DFT results

* TiZrPb$_2$O$_6$ [I4mm, #107]: GGA-PBEsol theoretical width of the largest electronic gap close to E$_F$ 2.164 eV, theoretical energy of the lowest unoccupied state relative to the highest occupied state 2.164 eV